Calculated properties

BaCa8As2P4 [P1]; WC; computed bandgap energy: 1.3 eV
ordered In0.25Ga0.5Al0.25Sb [P3m1]; GW (G0W0@HSE06); computed bandgap energy: 0.8 eV
ScTaGa [P4/nmm]; HSE12s; computed bandgap energy: 0.0 eV
CaZnHf2O6 [Imm2]; evGW0@r²SCAN; computed bandgap energy: 5.2 eV